Q: What does hybrid DFT (HSE06) give for orthorhombic CuSb2 (space group Pnnm)?
A: The calculated bandgap is 0.0 eV.